Stillinger-Weber (force field) predicts that orthorhombic Hg$_{3}$Zn$_{2}$SeTe$_{4}$ in #44 has a lowest optical phonon at the zone centre (negative if imaginary) of 32.68 cm⁻¹. r2SCAN meta-GGA gives monoclinic Au$_{8}$CuGe$_{2}$ in #12 a lowest optical phonon at the zone centre (negative if imaginary) of 24.35 cm⁻¹. GGA-PBEsol gives Y5SnS4 in I4/m a lowest optical phonon at the zone centre (negative if imaginary) of 77.24 cm⁻¹. GGA-PBEsol predicts that tetragonal Y$_{5}$Cu$_{4}$Ga in #123 has a lowest optical phonon at the zone centre (negative if imaginary) of 46.77 cm⁻¹. MACE-MPA-0 (machine-learned potential) predicts that tetragonal Ti$_{2}$TaNbC$_{4}$ in #99 has a lowest optical phonon at the zone centre (negative if imaginary) of 132.0 cm⁻¹. GGA-PBEsol predicts that monoclinic Y$_{2}$Pt$_{6}$Si in #12 has a lowest optical phonon at the zone centre (negative if imaginary) of 55.59 cm⁻¹. GGA-PBEsol gives tetragonal Zr$_{2}$WSi$_{2}$ in #127 a lowest optical phonon at the zone centre (negative if imaginary) of 100.1 cm⁻¹. vdW-DF-C09 predicts that monoclinic LiCrBr$_{4}$ in #10 has a lowest optical phonon at the zone centre (negative if imaginary) of 91.85 cm⁻¹. GGA-PBEsol gives FePd2Au in P4/mmm a lowest optical phonon at the zone centre (negative if imaginary) of 84.95 cm⁻¹. PET-OMat-S (machine-learned potential) gives hexagonal MoRu$_{2}$Co in #187 a lowest optical phonon at the zone centre (negative if imaginary) of 103.8 cm⁻¹. MACE-MPA-0 (machine-learned potential) gives trigonal YIr$_{2}$O$_{6}$ in #162 (remark: not the ground state) a lowest optical phonon at the zone centre (negative if imaginary) of 121.3 cm⁻¹. GGA-PBEsol predicts that hexagonal TiZnGa in #194 has a lowest optical phonon at the zone centre (negative if imaginary) of 54.10 cm⁻¹.